hafnium disulphide (space group P-3m1), 1T, tension along [0001], other stresses relaxed
functional: r2SCAN+rVV10
true tensile stress (at 12.5% tensile strain): 1.46 GPa
true tensile stress (at 15% tensile strain): 1.37 GPa

CH3N(CH3)CH2CHNCH3* → CH3N(CH3)CH2CHNCH2* + H* on the Al-terminated NiAl(100) surface
functional: RPBE//rev-vdW-DF2
remark: not checked against measurements
reaction energy (each species adsorbed separately): 0.01 eV

single Y impurity in porous organosilicate glass (SiCOH) with methyl groups numbering two-thirds of the Si atoms, in charge state +1, E_F = (E_VBM + E_CBM)/2, averaged over the most favourable site per cell
functional: DD-PBE0 on r2SCAN geometries
remark: not checked against measurements; the glass is a bond-switching model
solution energy (against a free Y atom): -5.58 eV

reaction MoHCp(CO)3* → MoH(CO)3* + (Cp)* on Mo(110) precovered with 1.7 (Cp) per nm², supercell area of 1.75 nm²
functional: harmonic transition-state theory on optB88-vdW//rev-vdW-DF2
remark: the same calculation in rev-vdW-DF2 missed its lab check on clean surfaces' barriers; only an estimate, as no saddle converged; may be too fast, as any rise to the separated fragments isn't counted
log10 of the reaction probability per collision from the gas (300 °C, if the layer doesn't block it): 0.0

germanium, pair made of Bi on a lattice site and P on a lattice site, at the measured lattice, charge +1, spin 1/2, about Cs symmetry, nucleus: Ge with 3 Ge at 2.43 Å and 1 Bi at 2.70 Å, 4.48 Å from the atom with the most spin
functional: HSE06 hybrid DFT
remark: this charge is never the stable one; rough, as it's sensitive to the k-mesh; the isotropic part lacks core polarization
principal ⁷³Ge hyperfine value (smallest in size): -0.18 MHz
principal ⁷³Ge hyperfine value (middle in size): -0.41 MHz
principal ⁷³Ge hyperfine value (largest in size): -10.6 MHz

pristine Rh(111), ordered monolayer of the carboxylic acid C9H18O2 (R-COOH → RCOO* + ½ H2, R = octyl)
functional: BEEF-vdW on rev-vdW-DF2 geometries
remark: not checked against measurements; a small difference, which magnifies errors
reaction energy per added molecule (on going from 4.02 to 4.60 per nm², negative if favourable): -0.3 eV
reaction energy per added molecule (on going from 4.60 to 5.36 per nm², negative if favourable): -1.7 eV

magnesia, v_Mg-mediated Sc_Mg diffusion, path: the lowest for long-range travel, charge -1
functional: r2SCAN meta-GGA
remark: a rival form or path lies close; not checked against measurements
migration barrier at a hydrostatic volume change of -1.5%: 3.052 eV
migration barrier at a hydrostatic volume change of +1.5%: 2.931 eV
migration barrier at -2% biaxial strain in the (001) plane in the most favourable orientation: 2.950 eV
migration barrier at +2% biaxial strain in the (001) plane in the most favourable orientation: 2.688 eV
migration barrier at -1% strain under uniaxial stress along [110] in the most favourable orientation: 2.955 eV
migration barrier at +1% strain under uniaxial stress along [110] in the most favourable orientation: 2.798 eV

neutral complex [As(H2PO4)2(OH)] in water, trigonal pyramidal, singlet, ligand bound by 2 phosphoryl O, protonated at phosphoryl O ×4; ligand, in any protonation state: phosphate
functional: B3LYP-D4/C-PCM with no outer waters
O-H bond length of the most positive H: 0.975 Å
zero-point energy: 240.7 kJ/mol
coordination number of As: 3

α-aluminium oxide (space group R-3c), pair made of Ge at the Al position and Zr at the Al position, lowest formation energy configuration for each q
functional: r2SCAN meta-GGA
remark: not checked against measurements
transition level above valence band (-1/-2): 6.15 eV
pressure coefficient of the transition level's height above the valence band (-1/-2): 30 meV/GPa
pressure coefficient of the transition level's depth below the conduction band (-1/-2): 19 meV/GPa

molybdenum mononitride (space group Pnma), vacancy-mediated migration of Pt, on the Mo site, paired with a V_Mo, axes b < c < a
functional: optB86b-vdW on r2SCAN geometries
remark: the same calculation in r2SCAN missed its lab check; the perfect host can distort, which makes this less sure; a structure wasn't relaxed in its final electronic state
activation energy of diffusion at a fixed vacancy concentration: 2.28 eV

amorphous In-Ga mixed oxide with a molar In-to-Ga ratio of 1:2, H atom (neighbours Ga at 1.53 Å (which has 3 O); nearest O at 2.43 and 2.58 Å) at an O vacancy holding two H (charge 0; as two H on metals; the missing O was bonded to 2 Ga; nearest metals Ga at 1.7 Å, Ga at 1.9 Å, Ga at 2.6 Å, In at 3.4 Å and In at 3.5 Å)
functional: HSE06 on r2SCAN geometries
remark: such values missed their lab check, which had only other elements; a learned potential made the glass; includes a lasting rearrangement of the glass
quadrupole coupling C_Q of ²H: 0.086 MHz
field-gradient asymmetry η: 0.12

V2N (space group P-31m), Hf migration by the vacancy mechanism, on V's site, paired with a vacancy of V
functional: RPBE on r2SCAN geometries
remark: not checked against measurements; activation energies built on it missed their lab check
migration barrier (in all three dimensions): 2.51 eV
top of the highest hop in which the guest moves (above the lowest guest-vacancy pair): 1.98 eV

3C-carborundum (space group F-43m), pair made of B at the Si position and a Si vacancy defect, 3C polytype, charge -1, spin 1, about Cs symmetry, nucleus: C with 1 B at 1.66 Å and 2 Si at 1.88 Å, 3.58 Å from the atom with the most spin
functional: r2SCAN on HSE06 geometries
remark: the ground state is unsure; may be spin-contaminated; in a test radical the isotropic part was over 25% off the all-electron value
isotropic ¹³C hyperfine coupling a: -48.0 MHz
axial ¹³C hyperfine coupling b (A∥ = a + 2b): -21.1 MHz

wurtzite ZnO (space group P63mc), Cu on Zn's site next to S on O's site, charge +2, C1 symmetry
functional: RPBE at r2SCAN's lattice
bond length S-O (at the defect): 1.691 Å

Pt interstitial inside the layer of free-standing monolayer 2H-MoTe2
functional: HSE06 hybrid DFT
remark: a hybrid suits the metal reservoir poorly; not checked against measurements
formation energy when neutral (from fcc Pt): 1.65 eV

amorphous Ga-Zn mixed oxide with a molar Ga-to-Zn ratio of 1:1, O atom (bonded to 1 Ga and 3 Zn; 3.06 Å from the defect) at an O vacancy (charge +2; the missing O was bonded to 4 Zn; nearest metals Zn at 1.8 Å, Zn at 2.1 Å, Zn at 2.4 Å, Zn at 2.5 Å and Ga at 3.0 Å)
functional: r2SCAN meta-GGA
remark: such values missed their lab check; a learned potential made the glass
quadrupole coupling C_Q of ¹⁷O: -3.78 MHz
field-gradient asymmetry η: 0.41

aqueous conversion of [Cr(C2H7NO)(C2H8NO)(OH)(H2O)2]³⁺ (octahedral, quartet, ligand bound by 2 alcohol OH and 1 amine N, protonated at amine N and coordinated alcohol O ×2) to [Cr(C2H7NO)(C2H8NO)(OH)(H2O)3]³⁺ (octahedral, quartet, ligand bound by 1 alcohol OH and 1 amine N, protonated at alcohol O, amine N and coordinated alcohol O), balanced by liquid water; ligand, in any protonation state: ethanolamine
functional: ωB97M-V/SMD//B3LYP-D4 with no outer waters
remark: not checked against measurements
standard Gibbs energy change at 25 °C: 11.4 kJ/mol

amorphous In2O3, O atom (neighbours In at 2.13 Å (which has 6 O), In at 2.15 Å (6 O), In at 2.21 Å (6 O), In at 2.46 Å (6 O)), defect-free, quenched sample 7, 1 eV broadening, energy scale calibrated to ZnO's measured peak
functional: r2SCAN with half a core hole
remark: not checked against measurements; a learned potential made the glass
peak cross-section of the O K-edge absorption (1st of 2 peaks): 1.18 Mb
peak cross-section of the O K-edge absorption (2nd of 2 peaks): 1.07 Mb

MgZnO2 (Pmc21) with Zr on 6.25% of the Mg sites (1.3×10²¹ cm⁻³), ordered alloy, periodic array of neutral dopants, at the undoped r2SCAN lattice, no spin-orbit coupling
functional: LAK on r2SCAN geometries
remark: not checked against measurements
calculated band gap of the undoped host: 2.852 eV

Au_6 on F-terminated TiN(111), F filling every site of the next N layer, lowest total energy among the structures sampled, no cluster-surface reaction
functional: r2SCAN+rVV10
remark: this method missed its lab check; the intact adatom is only metastable; a larger cell may hold a lower, longer shape; an idealized termination
binding energy per atom against isolated adatoms (positive if bound): 1.80 eV
energy to detach one atom as an isolated adatom: 3.00 eV

amorphous Ga2O3, O atom (bonded to 3 Ga; 2.06 Å from the defect) at interstitial H (charge +1; as a hydroxyl; nearest metals Ga at 2.4 Å, Ga at 2.4 Å, Ga at 2.8 Å, Ga at 3.0 Å and Ga at 3.3 Å)
functional: LAK on r2SCAN geometries
remark: such values missed their lab check; a learned potential made the glass
quadrupole coupling C_Q of ¹⁷O: 5.14 MHz

a-InGaZnO (In:Ga:Zn = 5:1:6), H atom (neighbours In at 1.78 Å (which has 4 O); nearest O at 2.45 and 2.47 Å) at an O vacancy with one H 2.7 Å away (charge 0; as H on metal; the missing O was bonded to 2 In and 2 Zn; the metals nearest to the vacant site are In at 2.0 Å, Zn at 2.0 Å, In at 2.2 Å, Zn at 2.7 Å and Ga at 3.6 Å)
functional: HSE06 on r2SCAN geometries
remark: not checked against measurements; a learned potential made the glass; this form is never the stable one in HSE06
isotropic ¹H hyperfine coupling: 60.1 MHz
principal ¹H hyperfine value (smallest in size): 58.8 MHz
principal ¹H hyperfine value (middle in size): 59.1 MHz
principal ¹H hyperfine value (largest in size): 62.5 MHz

interstitial H in a non-crystalline In-Ga-Mg mixed oxide (In:Ga:Mg = 1:1:1 by moles of metal), model 4 (154 atoms/cell), Fermi level at E_C, reservoir ½H2
functional: DD-PBE0
remark: a learned potential made the glass; the activation energy is too high, to judge by measurements on In-Ga-Zn oxides
lowest formation energy plus long-range migration barrier (charge +1): 1.10 eV

CoH(PF3)4* → Co(PF3)4* + H* step on Si-terminated CoSi2(111) at a CH3 precoverage of 4.0 nm⁻², supercell area of 1.49 nm²
functional: harmonic transition-state theory on r2SCAN+rVV10//rev-vdW-DF2
remark: the same calculation in rev-vdW-DF2 missed its lab check on clean surfaces' barriers; the saddle has no imaginary mode on a rigid slab; may be too fast, as any rise to the separated fragments isn't counted
log10 of the forward rate constant in s⁻¹ (200 °C): 7.7
log10 of the forward rate constant in s⁻¹ (300 °C): 8.6
log10 of the forward rate constant in s⁻¹ (400 °C): 9.1
log10 of the reaction probability per collision from the gas (300 °C, if the layer doesn't block it): -5.6